DFT results

compound, space group, system, theory, remark, result
HfZrO4, Pc, "Sr on Hf's site, net spin 1 μB at charge +1 and 0 μB at charge 0", HSE, the same atoms are lower as another defect; such energies were too low in their lab check, "vertical luminescence energy for conduction-band electron capture, initial defect charge +1 3.43 eV"
bare GaN(10-10), -, "F atom (bonded to Ga of the surface; F-surface Ga 1.74 Å) of reacted NF3 (split into N2 (with N from the slab, on Ga) and 3 × F (on Ga)), coverage 1.01 per nm²", PBEsol ΔSCF on r2SCAN+rVV10 geometries, "its lab check passed, but had no case like this; other products may be lower", "F 1s core ionization energy (relative to the vacuum level of the surface with no adsorbate, calibrated using one experimental peak) 689.09 eV"
OH/α-cristobalite SiO2(101) with 4.9 Cl nm⁻², -, "not dissociated, surface concentration 0.61E14 cm-2", r2SCAN+rVV10, "at best metastable, as a reacted form is lower in r2SCAN+rVV10", net QTAIM charge of the adsorbate -0.42 e; E_vac(after adsorption) − E_vac(before adsorption) -0.17 eV; magnitude of the net Hirshfeld spin moment on the adsorbate 0.50 μ_B
gas-phase dissociative electron attachment e⁻ + Ti(NCO)(NMe2)3 → Ti(NCO)(NMe2)2⁻ + NMe2, -, -, r2SCAN-D4//ωB97X-D3(BJ), not checked against measurements, 0 K thermochemical threshold energy 2.83 eV
α-aluminium oxide, "R-3c, no. 167", "complex formed by germanium on the aluminum site and fluorine on the oxygen site, charge +1, spin 1/2, about C1 symmetry, nucleus: O with 3 Al at 1.85 to 1.99 Å and 1 Ge at 1.89 Å, 1.89 Å from the atom with the most spin", r2SCAN on HSE06 geometries, this charge is never the stable one, nuclear quadrupole coupling constant of ¹⁷O 3.16 MHz; atomic spin population (Voronoi partitioning) 0.111 electrons
α-antimony tritelluride, -, rhenium on the antimony site, r2SCAN+rVV10, the spin is unsure; a lower state may be missing, "unpaired electron number in the q = +1 state 3; local magnetic moment on the Re atom in charge state +1, within its PAW sphere 1.90 μ_B"
subsurface interstitial P under the Si-terminated NbSi2(10-12) surface, -, "1.0 P atoms/nm², most stable site 2.15 to 4.3 Å deep", RPBE on rescaled rev-vdW-DF2 geometries, "the same calculation in rev-vdW-DF2 missed its lab check on pure metals; metastable, as a structure with a displaced host atom lies over 1 eV lower", "E_abs = E(host + P) − E(host) − [E(PH3, gas) − 3/2 E(H2, gas)] 2.74 eV; energy with respect to surface-adsorbed P 3.84 eV"
tantalum(III) nitride, "P-62m, no. 189", phosphorus trapped by the nitrogen vacancy, PBEsol on rescaled r2SCAN geometries, "not checked against measurements; the small cell strains the interstitial, raising its energy", log10 of the vacancy-to-host-atom ratio at which half of the phosphorus is trapped at 100 °C -52.5; log10 of the vacancy-to-host-atom ratio at which half of the phosphorus is trapped at 400 °C -28.9; log10 of the vacancy-to-host-atom ratio at which half of the phosphorus is trapped at 800 °C -18.0
MoH2(NH3)Cp2 adsorbed on Mo/N-terminated β-Mo2N(001), -, -, r2SCAN+rVV10//rev-vdW-DF2, "the same calculation in rev-vdW-DF2 missed its lab check; an adsorbate's ring lies on the surface, and has nearly left its metal", "formation energy relative to Mo(s), CH4(g), NH3(g) and H2(g) 8.23 eV"
amorphous GaZnO_x (Ga/Zn = 1/5), -, "Zn atom (bonded to 4 O; 2.81 Å from the defect) at an O vacancy with one H 2.1 Å away (charge -1; as H on metal; the missing O was bonded to 1 Ga and 2 Zn; the metals nearest to the vacant site are Ga at 1.4 Å, Zn at 1.7 Å, Zn at 1.7 Å, Zn at 2.9 Å and Ga at 3.2 Å)", LAK on r2SCAN geometries, "such values missed their lab check; a learned potential made the glass; metals trap two of the electrons, and in HSE06 such forms are almost never as stable as charge +1", ⁶⁷Zn quadrupole coupling constant (C_Q) 27.4 MHz
Ru, Fm-3m, in hydrostatic tension, r²SCAN, "run without spin, though a magnetic state lies lower at the highest stress", engineering volume strain ε_V at a direction-averaged linear strain of 0.8% 2.4 %; engineering volume strain ε_V at a direction-averaged linear strain of 2% 6.1 %
Ge(100)-(2×1) surface made up of H–Ge–Ge–OH dimers with all OH groups on one side of the row, -, "band of the Ge-O stretch of OH bonded to Ge (3 modes per cell) at the reacting site after the step O-H* + SiMe3(NMe2) → O-SiMe3* + HNMe2, cell covering 1.3 square nanometres", r2SCAN+rVV10, not checked against measurements; the product may have lower forms, out-of-plane IR intensity per cell 51 km/mol
short-circuited capacitor of tetragonal P4mm KNbO3(001) with Ir-terminated IrAl(001) electrodes, -, "16 cation planes thick, ending in NbO2 below and KO above, CsCl-type IrAl strained to fit the film, abrupt single-domain model, polarized toward the top interface, reached by spontaneous reversal from the opposite polarity", LDA on r2SCAN+rVV10 geometries, "the same calculation in HSE06 missed its lab check; the electrode is strained by up to 6.1%; sensitive to the k-mesh; carriers spilled into the film in r2SCAN+rVV10, so barriers and fields reflect a pinned band edge, not the interface", Schottky barrier for electrons Φ_Bn (P away from the contact) 0.02 eV; electron barrier height for polarization directed toward the interface -0.32 eV; p-type Schottky barrier with polarisation pointing away from the interface 1.50 eV; φ_Bp at the interface where P points from the film into the electrode 1.84 eV
La-substituted Ta site in an a-SiO2 stack with TaN(001) electrodes on both sides and 4.0 more O per square nanometre, -, "topmost electrode plane facing the oxide at interface 1, 5 N + 1 O ligands, N_s = 8.0×10¹³ cm⁻²", HSE, one site in one model; includes another atom's leaving its site; only its sign was checked against measurements, change in the barrier to electrons at the gate electrode (positive when the effective work function goes up) -0.08 eV
cubic calcium difluoride, -, "complex formed by a fluorine vacancy defect and sodium on the calcium site, charge 0, atom: Na with 7 F at 2.28 to 2.40 Å, part of the defect", r²SCAN, -, ground-state Bader charge of Na 0.90 e
gallium monoarsenide, -, "platinum on the gallium site, charge -2, spin 1/2, about Cs symmetry, nucleus: Ga with 4 As at 2.43 to 2.47 Å, 3.84 Å from the atom with the most spin, mean of 2 alike", HSE, the isotropic part lacks core polarization, ⁶⁹Ga principal hyperfine coupling constant (smallest in magnitude) 119 MHz; middle principal value of A(⁶⁹Ga) by magnitude 122 MHz; gallium-69 hyperfine parameter along the principal axis of strongest coupling 137 MHz
beta-gallia, "C2/m, no. 12", "complex formed by the oxygen self-interstitial and zirconium on the gallium site, charge 0, spin 1/2, on the Ga site with 6 O at a mean 2.00 Å, about C1 symmetry, nucleus: O with 1 Ga at 2.00 Å, 2 O at 2.05 to 2.19 Å and 1 Zr at 2.08 Å, part of the defect and with the most spin", r2SCAN on HSE06 geometries, this charge is never the stable one, nuclear quadrupole coupling constant of ¹⁷O -7.70 MHz; atomic spin population (Voronoi partitioning) 0.591 electrons
Ru(C6H6) adsorbed on the Al-terminated RuAl(100) surface precovered with 9.3 Al atoms/nm², -, 1.07 nm² of surface per periodic cell, rev-vdW-DF2, -, net atoms-in-molecules (AIM) charge of the adsorbate -1.85 e; adsorption-induced work function change -0.94 eV; maximum harmonic vibrational wavenumber of the adsorbate 3099 cm^-1
an O vacancy near the interface of Al2SiO5 on GaN(0001), -, "3.0 Å into the amorphous Al2SiO5 from interface 1, the Ga face, (0001), of GaN against Al2SiO5, total charge +1, reaction: H in the O vacancy → the vacancy + H on a nearby anion", r²SCAN, one path at one site in one model; the products have a lower arrangement; not checked against measurements, backward barrier 0.82 eV; E_FS − E_IS 1.17 eV
hexagonal La2O3, P-3m1, "C on O's site, net spin 1 μB at charge +5 and 0 μB at charge +4, in a metastable form at charge +5", r²SCAN, it has rearranged away from the named sites; one charge is never the lowest (negative U); an unsure charge correction; one charge would lose its carrier to a band, "mass-weighted structural difference ΔQ = (Σ m_i ΔR_i²)^½ between charge states +5 and +4 3.23 amu^½ Å; max. atomic displacement, +5/+4 0.20 Å"
"S-doped BP (F-43m, 6.7×10²⁰ cm⁻³, 1.56% of P sites substituted)", -, "periodic dopants in charge state q = 0, undoped lattice parameters from r2SCAN, w/o SOC", LAK on r2SCAN geometries, not checked against measurements, "rms electron–impurity matrix element times supercell volume at momentum transfer 0.69 Å⁻¹, 0.04 eV from the band edge 11 eV Å³"
amorphous InGaZnO4 of low density (5.53 g/cm³), -, "O atom (neighbours Zn at 1.95 Å (which has 4 O), In at 2.17 Å (3 O), In at 2.19 Å (5 O), In at 2.25 Å (5 O); 2.82 Å from the defect) at an O vacancy holding one H (charge 0; as H on metal; the missing O was bonded to 4 In; nearest metals In at 2.2 Å, In at 2.3 Å, In at 2.6 Å, In at 2.7 Å and Ga at 3.6 Å)", HSE06 on r2SCAN geometries, a learned potential made the glass; this form is never the stable one in HSE06, N_s↑ − N_s↓ in the atom's PAW sphere 0.011 electrons; atomic p spin population (PAW sphere) 0.093 electrons
one H sitting in an O vacancy of amorphous In-Nb oxide having In:Nb = 5:1, -, "mean over sites, Fermi level at the conduction band minimum, against ½O2 and ½H2", DD-PBE0, "a learned potential made the glass; not checked against measurements; single trapped electrons weren't searched, and may be lower in hybrids; some of its traps are shallow in r2SCAN, and may ionise in a larger cell", formation energy in charge state -1 4.12 eV
aqueous cleavage of the Ge-O bond of Ge(GeH3)(OH)2-OGeH3 (a cluster model of germanium's native oxide) by water, -, "+3 explicit H2O, pure H2O, associative, not the lowest path found", LC-ωPBE-D3(BJ)/SMD//B3LYP-D4, this method missed its lab check, largest free energy barrier at 25 °C measured from the reactants or any preceding minimum 93.0 kJ/mol
rutile germanium oxide, -, "technetium on the germanium site, charge -1, spin 1, about D2h symmetry, nucleus: Ge with 6 O at 1.85 to 1.93 Å, 3.42 Å from the atom with the most spin, mean of 4 alike", r2SCAN on HSE06 geometries, -, nuclear quadrupole coupling constant C_Q of ⁷³Ge 10.5 MHz; atomic spin population (Voronoi partitioning) -0.002 electrons
amorphous Ga-Zn oxide (Ga:Zn = 1:2), -, "H atom (of a hydroxyl; nearest O at 0.968 and 2.51 Å; its O has Zn at 2.05 Å (which has 4 O), Ga at 2.19 Å (5 O), Zn at 2.19 Å (5 O)) at interstitial H (charge -1; as a hydroxyl; nearest metals Zn at 2.5 Å, Zn at 2.6 Å, Ga at 2.7 Å, Zn at 2.7 Å and Ga at 2.7 Å)", HSE06 on r2SCAN geometries, "such values missed their lab check, which had only other elements; a learned potential made the glass; metals trap two of the electrons, and in HSE06 such forms are almost never as stable as charge +1; includes a lasting rearrangement of the glass", ²H QCC (C_Q) 0.298 MHz; quadrupolar asymmetry 0.04
amorphous In-Ga-Zn oxide (In:Ga:Zn = 3:1:2), -, "Zn atom (bonded to 4 O; 3.22 Å from the defect) at interstitial H (charge +1; as a hydroxyl; nearest metals In at 2.4 Å, In at 2.4 Å, Ga at 2.4 Å, Zn at 2.6 Å and Zn at 3.2 Å)", HSE06 on r2SCAN geometries, such values missed their lab check; a learned potential made the glass, ⁶⁷Zn quadrupole coupling constant (C_Q) -22.9 MHz
amorphous In-Ga oxide (In:Ga = 2:1), -, "O atom (bonded to 3 In and 1 Ga at 2.00 to 2.24 Å) (the higher in coupling of 2 such), defect-free, quenched sample 3", r²SCAN, such values missed their lab check; a learned potential made the glass, electric quadrupole coupling constant C_Q of the O-17 nucleus 2.22 MHz; quadrupolar asymmetry 0.42
wurtzite GaN with Sr on 25% of the cation sites and Si on 25% of the cation sites, -, "stress-free, one quasi-random Ga24Sr12Si12N48 cell, lowest unconstrained path found for polarization reversal in 48 formula units", HSE06 on r2SCAN+rVV10 geometries, the saddle is unconfirmed, calculated energy gap (at the transition state) 2.13 eV
solid Fe2(StBu)2(NO)4, -, "molecular solid, C2/m, 1 f.u. per primitive cell", rev-vdW-DF2, -, min. intermol. Fe-C dist. 4.16 Å
elementary step SiCl2* → SiCl* + Cl* on the Si-terminated (210) surface of HfSi (cell with b < c < a), -, -, RPBE//rev-vdW-DF2, -, activation energy from the adsorbed reactant 0.11 eV; E_TS − E(gas-phase reactant) -1.57 eV
reactant complex of the gas-phase protolysis Co(acac)2 + H2O2 → Co(acac)(OOH) + Hacac, -, "quartet; Hacac: acetylacetone (enol), acac: acetylacetonate", PBE0-D3(BJ)//ωB97X-D3(BJ), not checked against measurements, relative enthalpy at 298 K (vs. separated reactants) -38.9 kJ/mol